Computed values

quartz (silicon(IV) oxide) (#154), pair made of a B dopant on a Si site and a Ge dopant on a Si site, charge +1, spin 1, about C1 symmetry, nucleus: O with 1 B at 1.43 Å and 1 Ge at 1.79 Å, 2.49 Å from the atom with the most spin / HSE (remark: HSE06, which gave the structure, may spread the hole too far) / isotropic hyperfine interaction with the oxygen-17 nucleus -29.5 MHz / anisotropic ¹⁷O hyperfine coupling constant b (A∥ = a + 2b) -33.9 MHz / e²qQ/h for ¹⁷O 7.08 MHz / electric field gradient asymmetry parameter 0.77 / atomic spin population (Voronoi partitioning) 0.432 electrons / l = 0 projected spin population in the atom's PAW sphere 0.011 electrons
monoclinic hafnium(IV) oxide (#14), pair made of the O self-interstitial and the O self-interstitial, charge -1, spin 1/2, about C1 symmetry, nucleus: O with 1 O at 1.46 Å and 3 Hf at 2.17 to 2.79 Å, part of the defect, 4.48 Å from the atom with the most spin / DD-PBE0 on HSE06 geometries (remark: this charge is never the stable one) / isotropic hyperfine interaction with the oxygen-17 nucleus 0.09 MHz / anisotropic ¹⁷O hyperfine coupling constant b (A∥ = a + 2b) -0.09 MHz / e²qQ/h for ¹⁷O -18.7 MHz / atomic spin population (Voronoi partitioning) 0.000 electrons